First-principles data

DFT-r2SCAN run on Sr₅LaAg₆ [No. 71] finished: width of hyperbolic range = 0.00 eV, mean interband ε2 from 800 to 2500 nm = 14
DFT-r2SCAN run on NiAuIn2 [P-3m1] finished: colour CIELAB (L*) = 82, colour CIELAB (a*) = 1, colour CIELAB (b*) = -1, colour CIELAB (C*) = 1